First-principles data

(0 1 0) K3F2Br surface (Immm, No. 71), slab thickness = 13.1 Å by DFT (r2SCAN) => surface energy σ 0.23 J m⁻²
(0 0 1) Ag2Pd surface (I4/mmm, No. 139), slab thickness = 17.8 Å by SCAN+rVV10 => surface energy σ 1.31 J m⁻²
(1 1 0) L21 GaNi2Nb surface, slab thickness = 8.4 Å by vdW-DF-cx (remark: doubtful: it includes the strain energy of another functional's geometry) => surface energy σ 2.32 J m⁻²
HfTiSi (Pnma), (010) surface, 3.6 Å film by DFT-PBEsol => surface energy σ 2.37 J m⁻²
(0 1 0) Zn5Pd surface (Amm2, No. 38), slab thickness = 5.6 Å by hybrid DFT (HSE06) (remark: doubtful: it includes the strain energy of another functional's geometry) => surface energy σ 0.92 J m⁻²
(11-20) CuGePS surface (R3m, No. 160), slab thickness = 3.7 Å by SevenNet-l3i5 (machine-learned potential) => surface energy σ 0.44 J m⁻²
(1 0 0) NbK2RbO4 surface (I-42m, No. 121), slab thickness = 11.8 Å by HISS (remark: doubtful: it includes the strain energy of another functional's geometry) => surface energy σ 0.37 J m⁻²
(1 0 0) HgCs2ClBr3 surface (Immm, No. 71), slab thickness = 8.2 Å by DFT (r2SCAN) => surface energy σ 0.16 J m⁻²